Computed values

[r2SCAN+rVV10 with HSE06 band edges] NbSeCl3 (space group P2/c), S on Cl's site, site 4g at 0.25 0.05 0.8: transition level above valence band (0/-1) = 0.95 eV, transition level below conduction band (0/-1) = 0.86 eV
[r2SCAN with HSE06 band edges] Ag3Sn2Ge3P6 (space group #217), S_P (remark: further charges may be stable): transition level above valence band (+1/-1) = 0.45 eV, transition level below conduction band (+1/-1) = 0.05 eV
[hybrid DFT (HSE06)] Ba3SrO4 (space group #65), Pr_Sr (remark: further charges may be stable; 4f levels left out): transition level above valence band (+1/0) = 3.40 eV, transition level below conduction band (+1/0) = 0.00 eV
[DFT (r2SCAN)] diamond cubic Si (space group Fd-3m), Al on Si's site next to interstitial Cr: transition level above valence band (+1/0) = 0.13 eV
[r2SCAN+rVV10 with HSE06 band edges] SiSe2 (space group #14), Si_i: transition level above valence band (+2/+1) = 0.77 eV, transition level below conduction band (+2/+1) = 2.32 eV, transition level above valence band (+1/0) = 0.92 eV, transition level below conduction band (+1/0) = 2.16 eV, transition level above valence band (0/-1) = 2.27 eV, transition level below conduction band (0/-1) = 0.82 eV
[hybrid DFT (HSE06)] Sr5Mo2N7 (space group P-1), interstitial H: transition level above valence band (+1/-1) = 1.02 eV, transition level below conduction band (+1/-1) = 1.07 eV
[hybrid DFT (HSE06)] hafnon (HfSiO4), N_O–v_O center: transition level above valence band (-1/-3) = 6.73 eV, transition level below conduction band (-1/-3) = 0.51 eV
[DD-RSH-CAM] K2NiF4-type Rb2CdCl4, v_Cl, on the 4e position, fractional coordinates 0, 0, 0.16: transition level above valence band (+1/-1) = 5.29 eV, transition level below conduction band (+1/-1) = 1.69 eV
[hybrid DFT (HSE06)] MgZn2Se3 (space group Cc), Se on Zn's site, site 4a at 0.0 0.42 0.0: transition level above valence band (-1/-2) = 1.99 eV, transition level below conduction band (-1/-2) = 0.80 eV
[r2SCAN with HSE06 band edges] rhombohedral double perovskite Ba2BiSbO6, Si_Sb: transition level above valence band (+1/-1) = 0.75 eV, transition level below conduction band (+1/-1) = 2.12 eV
[r2SCAN with HSE06 band edges] SrY2S4 (space group Pnma), Li on Sr's site (remark: further charges may be stable): transition level above valence band (+1/-1) = 0.29 eV, transition level below conduction band (+1/-1) = 2.47 eV
[hybrid DFT (HSE06)] α-TeO2 (space group P41212), interstitial Te (remark: From another starting structure this defect rearranged the whole cell, so a lower form exists, its energies are upper limits, and its levels may be wrong): transition level above valence band (+4/+2) = 1.75 eV, transition level below conduction band (+4/+2) = 2.40 eV, transition level above valence band (+2/0) = 2.77 eV, transition level below conduction band (+2/0) = 1.38 eV, transition level above valence band (0/-2) = 3.26 eV, transition level below conduction band (0/-2) = 0.90 eV
[hybrid DFT (HSE06)] Cu2CdGeSe2S2 (space group #42), Nd_Cd (remark: 4f levels left out): transition level above valence band (+1/0) = 1.21 eV, transition level below conduction band (+1/0) = 0.01 eV
[DD-RSH-CAM] SrGaTaO5 (space group C2/c), Ta on Ga's site (remark: further charges may be stable): transition level above valence band (+2/0) = 5.71 eV, transition level below conduction band (+2/0) = 1.10 eV
[hybrid DFT (HSE06)] wurtzite AlN (space group P63mc), Ca on Al's site next to a vacancy of Al (remark: Ca_Al–v_Al can rearrange into a lower defect): transition level above valence band (-2/-3) = 2.67 eV, transition level below conduction band (-2/-3) = 2.93 eV
[r2SCAN with HSE06 band edges] brownmillerite Ca2Al2O5, v_Ca (remark: further charges may be stable): transition level above valence band (-1/-2) = 1.43 eV, transition level below conduction band (-1/-2) = 3.87 eV